Calculated properties

r2SCAN+rVV10 run on amorphous-phase Ga2O3, one Ne atom, at one cell's bottleneck, in a ring of 4 Ga and 4 O atoms, centred 1.59 Å from the nearest atom of the undisturbed glass, closest contact Ne to O 2.20 Å, at the transition state (remark: a learned potential made the glass) finished: highest harmonic frequency of the guest (host atoms fixed) = 450 cm^-1, 2nd highest harmonic vibrational wavenumber of the guest in the rigid glass = 310 cm^-1